At the DFT (r2SCAN) level, the (11-22) surface of Dy5Ge3C (space group P63/mcm) shows an electron work function of 3.48 eV.

At the the study of adsorption in HSE06+D4 (starting from r²SCAN's structures) level, the (10-14) SmNiP surface (space group P63/mmc, No. 194) shows a COOH adsorption energy (HSE06+D4) of -2.72 eV, an E_ads(COOH) − E_ads(HCOO) (HSE06+D4) of 0.75 eV and a HCOO adsorption energy (HSE06+D4) of -3.47 eV.

According to DFT (r2SCAN), the (103) Ce3Rh4Si4 surface (space group Immm, No. 71) has a surface energy γ of 1.47 J/m2.

According to r²SCAN+rVV10, Sc2Rh6B (space group Fm-3m, No. 225) has a magnetic moment of 0.00 μB/atom.

At the DFT-PBEsol level, DyCu2Ge2 (space group I4/mmm, No. 139) shows a D_calc of 8.90 g/cm3, a decomposition energy (negative if stable) of -46 meV/atom and a density of states at the Fermi energy of 0.23 per eV per atom.

According to DFT (r2SCAN), LiLaW2O8 (space group P-1, No. 2) has a formation enthalpy of -2.75 eV/atom.

According to r²SCANh, PdCd7Si8As4P12 (space group P1, No. 1) has a D_calc of 4.35 g/cm3 and a decomposition energy (negative if stable) of 43 meV/atom.

According to r²SCAN+rVV10, the (110) Cs2SiS3 surface (space group C2/m, No. 12) (remark: perhaps lowered by a distortion) has a surface energy γ of 0.27 J/m2.

At the r²SCAN+rVV10 level, BiScO3 (space group C2/c) shows a D_calc of 7.40 g/cm3, a decomposition energy (negative if stable) of 19 meV/atom and a cohesion energy of 5.67 eV/atom.

At the DFT (r2SCAN) level, Pd6SnSb (space group P4/mmm, No. 123) shows a D_calc of 11.32 g/cm3, a decomposition energy (negative if stable) of 31 meV/atom, a cohesion energy of 4.23 eV/atom and a density of states at the Fermi energy of 0.45 per eV per atom.

At the r²SCAN+rVV10 level, the (110) Hf6Pd7Al16 surface (space group Fm-3m, No. 225) shows a surface energy γ of 1.99 J/m2.

According to DFT (r2SCAN), NiGaSn (space group F-43m, No. 216) has an average energy of a set of vacancies of 0.88 eV.

According to DFT (r2SCAN), K2Ta15O32 (space group R-3, No. 148) has a D_calc of 8.72 g/cm3, a decomposition energy (negative if stable) of -3 meV/atom, a cohesion energy of 7.25 eV/atom and a density of states at the Fermi energy of 0.18 per eV per atom.

According to HSE06 with spin-orbit coupling, CdAl2O4 (space group R-3) has a ΔEg (smallest vertical gap minus band gap, HSE06 with SOC) of 0.05 eV and a SOC-induced band gap narrowing (HSE06) of 0.00 eV.

At the r²SCAN+rVV10 level, MgZnGe (space group Pnma, No. 62) shows a magnetic moment of 0.00 μB/atom.

According to DFT (r2SCAN), the (31-1) Ni3Cu4Zn surface (space group C2/m, No. 12) (remark: on (31−1), next to Ni) has a r²SCAN barrier height ΔE‡ for dissociating adsorbed NH3 of 1.21 eV, a r²SCAN barrier height Eb for dissociative chemisorption of gaseous NH3 of 0.29 eV and a TS energy for NH3 bond scission calculated with the r2SCAN meta-GGA of 0.289 eV.

At the r²SCAN+rVV10 level, Mg2ZnO3 (space group Immm, No. 71) shows a D_calc of 4.79 g/cm3, a decomposition energy (negative if stable) of 23 meV/atom and a cohesion energy of 4.86 eV/atom.

According to DFT (r2SCAN), YPt4In4 (space group P63/mmc) has a magnetic moment of 0.00 μB/atom.

At the r²SCAN (on a learned potential's structures, which DFT didn't relax again where its forces were small, with any size correction from that potential's own relaxations) level, HfGeO4 (space group I41/amd, No. 141) (ion: Cu, by: interstitial, directions: 1) shows a diffusion barrier of interstitial copper along the most favourable path of 0.108 eV.

According to DFT (r2SCAN), LuRhSn (space group P-62m, No. 189) has a formation enthalpy of -0.92 eV/atom.

At the the study of a defect in HSE06 (with r²SCAN's lattice and size correction) level, a Ru atom occupying a Sc lattice site in Sc6WO12 (space group R-3, No. 148) shows a HSE06 donor ionization energy of 2.01 eV, a HSE06 defect acceptor level above the VBM of 3.79 eV and a deepest defect energy level above the VBM or below the CBM, whichever is closer (DFT-HSE06) of 2.01 eV.

According to DFT (r2SCAN), Sc3Ni4Si4 (space group Immm, No. 71) has a bulk modulus of 151 GPa.

According to DFT (r2SCAN), Hf24ZrSi7O64 (space group P-42m, No. 111) has a formation enthalpy of -3.61 eV/atom.

At the r²SCAN+rVV10 level, the (20-21) NaSnN surface (space group P63mc, No. 186) (remark: may be polar) shows a surface energy γ of 1.04 J/m2.